formula & symmetry & method & average volume per atom [Å3/atom] \\
\hline
Pb$_3$MgSe$_4$ & Cmmm & r²SCAN+rVV10 & 27 \\